First-principles data

When K4Na2PBi in No. 187 (lattice parameters set to K4Na2AsBi values) is calculated with HSE06, the theoretical energy gap is 0.4 eV.
When TaWRhNi5 in No. 38 is calculated with HSE06, the theoretical energy gap is 0.0 eV.